Calculated properties

Crystal & Symmetry & System & Method & Remark & Result \\
\hline
InGaZnO$_{4}$ (IGZO) & #10 & Sn incorporated on the Ga sublattice next to a missing In atom, atomically ordered alloy & HSE & Sn_Ga–v_In(0) can rearrange into a lower defect; Sn_Ga–v_In can rearrange into a lower defect; the host may rearrange around v_In(0) & binding energy of the complex (positive if bound) for neutral pair from neutral constituents 1.92 eV \\
Ag$_{2}$In$_{2}$TeSe$_{3}$ & #5 & Ag on the In site, under the most favorable growth conditions for the defect & r²SCAN+rVV10 with HSE06 band edges & further charges may be stable & defect formation energy ΔH$_{D}$,q (q = 0, E$_{F}$ = E$_{V}$) 1.92 eV; defect formation energy ΔH$_{D}$,q (q = -2, E$_{F}$ = E$_{V}$) 2.69 eV \\
Mg2Al2S5 & P-3m1 & N on S's site, site 2d at 1/3 2/3 0.39 & r²SCAN+rVV10 with HSE06 band edges & further charges may be stable & acceptor ionization energy (0/-) 0.59 eV; acceptor level (0/-) below E$_{c}$ 2.35 eV \\
Ca$_{9}$Sn$_{3}$O$_{2}$ & #164 & (10$\bar{1}$0) face, top layer half a plane of Ca, then CaSnO, 2 Ca and CaSn & r²SCAN & - & surface energy γ 0.86 J/m² \\